Computed values

Task: estimate the r²SCAN+rVV10 result for La2BiSbTe2 (P-4m2).
Answer: calculated band gap 0.00 eV

Task: estimate the r²SCAN result for CoHf3Te (P21/m, no. 11).
Answer: states at the Fermi level per eV per atom of its element (Hf 5d) 0.87, states at the Fermi level per eV per atom of its element (Co 3d) 0.68, states at the Fermi level per eV per atom of its element (Te 5s) 0.017 and states at the Fermi level per eV per atom of its element (Te 5p) 0.11

Task: estimate the r²SCAN result for InLa2Sn8 (P4/mmm, no. 123).
Answer: interband ε2 (0.5 eV) 116, interband ε2 (0.75 eV) 93, interband ε2 (1 eV) 64, interband ε2 (1.25 eV) 43, interband ε2 (1.5 eV) 32 and interband ε2 (2 eV) 24

Q: What does r²SCAN+rVV10 shifted to the HSE06 gap give for As2CsCuK4 (P63/mmc, no. 194)?
A: The calculated onset above band gap is 0.67 eV, the onset of direct absorption at 10 per μm is 2.18 eV, the direct absorption at 589 nm is 7.9 per μm and the efficiency of an ideal solar cell 0.5 μm thick by direct absorption is 18.6 %.